First-principles data

At the DFT (r2SCAN) level, IrAgSbO6 (0001) (#163) (half a plane of Ag termination above 3 O) shows an isotropic surface stress f (tensile positive) of -0.8 N/m.
At the DD-RSH-CAM level, Co_Mg in Mg3WN4 (magnesium tungsten nitride) (#31) (Wyckoff 4b, (x, y, z) = (0.25, 0.33, 0.5)) shows an E(+1/0) - E_VBM of 1.23 eV, a donor ionization energy (+1/0) of 4.34 eV, an acceptor ionization energy (0/-1) of 5.28 eV and an E_CBM - E(0/-1) of 0.29 eV.
According to r²SCAN with HSE06 band edges, Tb_Y in YIn3S6 (yttrium indium sulfide) (#11) (remark: 4f levels left out) has an E(+2/0) - E_VBM of 0.48 eV and an E_CBM - E(+2/0) of 1.50 eV.
According to DFT (r2SCAN), the (001) surface of RbSc3F10 (Pmma) (ending in half a plane of Sc over Rb) has a surface energy of 0.43 J/m2.